[PBE] La2YLuO6 (P3m1), +1% [11-20] uniaxial strain (remark: doubtful): hole mass (harmonic mean over directions) = 3.528 m_e
[GFN1-xTB (tight binding)] GeSi4C5 (P3m1): hole mass (harmonic mean over directions) = 0.966 m_e
[r2SCAN] Sr2HfTiO6 (Amm2), under biaxial strain of +1.5% in the (001) plane (remark: doubtful): hole mass (harmonic mean over directions) = 1.431 m_e
[GFN1-xTB (tight binding)] B3NPAs (Cm): hole mass (harmonic mean over directions) = 0.220 m_e, shear modulus (Hill average) = 115.4 GPa, Young's modulus (Hill average) = 291.9 GPa, Poisson's ratio (Hill average) = 0.265, Vickers hardness (empirical estimate) = 17.43 GPa
[mBJ] lanthanum scandium oxide (LaScO3) (P3m1), external pressure of 16 GPa (remark: doubtful): hole mass (harmonic mean over directions) = 1.443 m_e
[GFN1-xTB (tight binding)] W2MoSe6, freestanding sheet: hole mass (harmonic mean over directions) = 0.944 m_e
[LDA] Mo4SSe7 (P3m1): hole mass (harmonic mean over directions) = 1.007 m_e
[LAK] α-PbO2-type titanium(IV) oxide, -0.8% [001] uniaxial strain: hole mass (harmonic mean over directions) = 1.171 m_e, energy relative to the unstrained cell = 0.876 meV/atom, uniaxial stress, positive in tension = -2.444 GPa; vs experimental value: unstrained TiO2 (anatase, I41/amd): hole mass = 0.8 m_e (298 K)
[PBEsol] Hf3GeO8 (Amm2) (remark: doubtful): hole mass (harmonic mean over directions) = 1.578 m_e
[r2SCAN+D3(BJ)] Cu2InAlSe4 (P-3m1): hole mass (harmonic mean over directions) = 0.607 m_e
[PBE+D3(BJ)] cubic barium dichloride, +0.5% [001] uniaxial strain (remark: doubtful): hole mass (harmonic mean over directions) = 1.176 m_e
[LDA] Ga3AlN4 (P3m1), +1% biaxial strain in the (0001) plane, other dimensions held: hole mass (harmonic mean over directions) = 0.506 m_e, energy relative to the unstrained cell = 3.253 meV/atom, mean in-plane stress, positive in tension = 4.906 GPa
[PBEsol] ScIn3O6 (Cm) (remark: doubtful: two programs disagree under PBEsol): hole mass (harmonic mean over directions) = 1.893 m_e
[LDA] W4S5Se3 (Pm), +3% biaxial strain in the (001) plane, other dimensions held: hole mass (harmonic mean over directions) = 0.675 m_e
[PBEsol] Sc2BiSbSe4Te2, freestanding sheet, ε_biax = -1% in plane: hole mass (harmonic mean over directions) = 0.395 m_e, energy relative to the unstrained cell = 1.729 meV/atom, mean in-plane stress, positive in tension = -0.941 N/m
[PBEsol] SnSiO4 (Pc), under biaxial strain of -1% in the (001) plane (remark: doubtful): hole mass (harmonic mean over directions) = 7.227 m_e
[PBE+D3(BJ)] defect chalcopyrite mercury selenogallate, under biaxial strain of -1% in the (110) plane: hole mass (harmonic mean over directions) = 0.243 m_e
[GLLB-SC] ZrGeSi2O8 (C2), (100) biaxial strain, ε∥ = -4.5%, ε⊥ = 0: hole mass (harmonic mean over directions) = 3.906 m_e
[PBEsol] AlIn3P4 (P-43m), uniaxial ε_[110] = +2%, ε⊥ = 0: hole mass (harmonic mean over directions) = 0.242 m_e, energy relative to the unstrained cell = 3.664 meV/atom, uniaxial stress, positive in tension = 2.410 GPa
[PBE+D3] SnSSe, sheet, +6% biaxial strain in its plane: hole mass (harmonic mean over directions) = 1.860 m_e
[LAK] Ta3VO10 (Pm): hole mass (harmonic mean over directions) = 3.042 m_e
[PBEsol] K3TaNb2O9 (Cmmm), uniaxial ε_[010] = +1%, ε⊥ = 0 (remark: doubtful): hole mass (harmonic mean over directions) = 1.466 m_e
[LDA] MgZn4O5 (Cm), under biaxial strain of -3.6% in the (100) plane (remark: doubtful: the differences between the cells may be largely numerical noise or rounding): hole mass (harmonic mean over directions) = 0.536 m_e
[PBE+D4] LiNa7O4 (C2/m): hole mass (harmonic mean over directions) = 1.105 m_e
[RPBE] silicon(IV) oxide (SiO2) (Cc) (remark: doubtful): hole mass (harmonic mean over directions) = 2.457 m_e
[rSCAN] In3PAs2 (P3m1): hole mass (harmonic mean over directions) = 0.062 m_e
[optB88-vdW] Zr2HfSiO8 (Cmmm), on the lattice of Zr2TiSiO8: hole mass (harmonic mean over directions) = 2.087 m_e
[PBEsol] LuYTa2O8 (C2), in the LaYTa2O8 lattice: hole mass (harmonic mean over directions) = 1.737 m_e, shear modulus (Hill average) = 57.47 GPa, Young's modulus (Hill average) = 148.1 GPa, Poisson's ratio (Hill average) = 0.289, longitudinal speed of sound in a polycrystal = 4.873 km/s
[rev-vdW-DF2] lead zirconate titanate 50/50 (Pb2ZrTiO6) (P4mm), (100) biaxial strain, ε∥ = -3%, ε⊥ = 0: hole mass (harmonic mean over directions) = 0.489 m_e, energy relative to the unstrained cell = 22.42 meV/atom, mean in-plane stress, positive in tension = -9.479 GPa
[PBEsol] MgZn4S4Se (R3m), +1.5% uniaxial strain along [1-100]: hole mass (harmonic mean over directions) = 0.415 m_e, energy relative to the unstrained cell = 1.283 meV/atom, uniaxial stress, positive in tension = 1.215 GPa
[LDA] AlYIn2O6 (P3m1), external pressure of 9 GPa (remark: doubtful): hole mass (harmonic mean over directions) = 6.600 m_e
[PBEsol] ceria (ceric oxide) (Fm-3m), under biaxial strain of +1% in the (111) plane (remark: doubtful): hole mass (harmonic mean over directions) = 1.363 m_e